| compound | space group | functional | average on-site IFC (Na) [N/m] | average on-site IFC (C) [N/m] | average on-site IFC (S) [N/m] |
|---|---|---|---|---|---|
| monoclinic CNa2S3 | #15 | DFT-r2SCAN | 29 | 389 | 177 |